First-principles data

* monoclinic Hf$_{4}$Zn$_{2}$Sn$_{5}$ [P2/m]: DFT (r2SCAN) density 10.28 g/cm³, mean distance to the nearest neighbour 2.809 Å, lattice constant a 7.632 Å, lattice constant b 3.111 Å, lattice constant c 9.783 Å, β of the conventional cell 90.26 °